Ti₄Ru [I4/m] / PBEsol / average volume per atom: 15.5 Å^3/atom
InB₃As₄ [R3m], 10 GPa / PBEsol / average volume per atom: 15.0 Å^3/atom